At the r2SCAN level, a Mg gate electrode on amorphous SiO2 (remark: a learned potential made the glass) shows a gate electrode EWF of 3.36 eV and a metal work function after separation from the dielectric of 3.58 eV.
At the r²SCAN+rVV10 level, cubic TbHg(100) on 4H SiC(11-20) shows a minimum distance across the interface d_min of 2.39 angstrom and an interface dipole Δ of -2.05 eV.
At the r2SCAN level, normal spinel Mg2SnO4 shows a high-frequency dielectric constant ε_∞ (r2SCAN) of 3.51.
According to r²SCAN+rVV10, cubic CaO(100) on trigonal SiO2(01-11) has a minimum distance across the interface d_min of 1.64 angstrom.